{"formula": "GeSn5N8", "sg": "R-3m", "xc": "PET-OMat-S (machine-learned potential)", "VRH shear modulus G [GPa]": 99.46, "Young's modulus E in the Hill approximation [GPa]": 247.4, "elastic stiffness constant C11 [GPa]": 317.9, "elastic stiffness constant C12 [GPa]": 99.56, "elastic stiffness constant C13 [GPa]": 61.88, "elastic stiffness constant C33 [GPa]": 366.1}
{"formula": "ordered GaTe0.5S0.5", "sg": "#123", "xc": "PET-OMAD-S (machine-learned potential)", "formation energy from the elements [eV per atom]": -0.25}
{"formula": "Li8HfO6", "sg": "R-3", "case": "+3% uniaxial strain along [0001], other dimensions held", "xc": "DFT-LDA", "calculated band-gap energy [eV]": 5.18}
{"formula": "W2SeTe3", "sg": "P3m1", "case": "+1.2% uniaxial strain along [11-20]", "xc": "rev-vdW-DF2", "calculated band-gap energy [eV]": 0.65}